[r2SCAN+rVV10] MgC12, 2D form: work function = 3.4 eV
[MACE-MPA-0 (machine-learned potential)] K2TaI6 in Fm-3m: formation energy = -1.1 eV per atom
[DFT (r2SCAN)] CoRuAs in F-43m (remark: doubtful): net magnetic moment = 0.2 μB per atom
[rev-vdW-DF2] P2Se in P-3m1: formation energy = 0.1 eV per atom
[SG4] Ag7Cu in Fm-3m: lowest optical phonon at the zone centre (negative if imaginary) = 61.06 cm⁻¹
[DFT-PBEsol] NbIrSi in P-62m: density = 11.81 g/cm³, mean distance to the nearest neighbour = 2.489 Å, lattice constant a = 6.343 Å, lattice constant c = 3.790 Å, mean distance from the Nb site to its 15 nearest neighbours = 2.946 Å
[HSE06+D3(BJ)] TiSn3S5Te3 in P3m1 (remark: doubtful: it includes the strain energy of another functional's geometry): formation energy = -0.5 eV per atom
[MACE-MPA-0 (machine-learned potential)] Sr3Ta2HfO9 in P-3m1: bulk modulus = 167 GPa
[hybrid DFT (HSE06)] Cr2VNb2N5 in P1, Cm order: net magnetic moment = 0.7 μB per atom
[DFT-PBEsol] Mn3FePd2 in P4/mmm: volume = 13 Å³ per atom
[PET-OMAD-S (machine-learned potential)] SrAu2Zn2 in P4/nmm: volume = 21 Å³ per atom
[DFT (r2SCAN)] Pb7SnSe8 in Fm-3m: bulk modulus = 52 GPa